First-principles data

Q: What does r²SCAN give for Ag2MgO4 (P-1)?
A: The calculated min. direct gap is 0.96 eV.

Q: What does r²SCAN give for Li2RhIn2 (R-3m)?
A: The ρ_calc is 6.77 g/cm³, the decomposition energy (negative if stable) is -12 meV atom⁻¹ and the DOS at EF is 0.35 per eV per atom.

Q: What does HSE06 give for Au₃In₃P₄ (R3m, rhombohedral)?
A: The calculated E_gap is 0.82 eV.

Q: What does r²SCAN give for Sr₂BiCoO₆ (P-1, triclinic)?
A: The formation enthalpy is -1.94 eV/atom.

Q: What does r²SCAN give for Li₇Ni₂Rh₅B₄ (Amm2, orthorhombic)?
A: The ρ_calc is 5.75 g/cm³, the decomposition energy (negative if stable) is 12 meV atom⁻¹, the E_coh is 4.40 eV/atom and the DOS at EF is 0.28 per eV per atom.

Task: estimate the r²SCAN result for Rb₃GdO₃ (Cmce, orthorhombic).
Answer: largest local moment 6.79 Bohr magnetons, magnetic polarization J 0.00 T and E(lowest non-FM order) − E(FM) -1 meV per magnetic atom

Task: estimate the r2SCAN+U result for Y3Co3Fe2O12 (Ia-3d).
Answer: volume 11.8 A^3/atom

Q: What does r²SCAN give for LaPt₂Cu₃ (P6/mmm, hexagonal)?
A: The ρ_calc is 11.84 g/cm³, the E_coh is 5.06 eV/atom and the DOS at EF is 0.256 per eV per atom.